DFT results

| Compound | System | Theory | Remark | Binding energy E_b of the oxygen 1s level with respect to the vacuum level of the surface without adsorbates (calibrated to one measured line) [eV] | E_B(O 1s) − E_B(substrate O 1s) [eV] |
|---|---|---|---|---|---|
| (101)-oriented α-cristobalite SiO₂ with a single-silanol surface concentration of 4.9 × 10¹⁴ cm⁻² | surface O atom (bonded to H and Si, and to Zr of the adsorbate; level with the adsorbate-free surface's top heavy atom) beside intact adsorbed ZrI4, adsorbate coverage of 0.61 per nm² | HSE06 ΔSCF on r2SCAN+rVV10 geometries | its lab check passed, but had no case like this | 539.02 | 1.07 |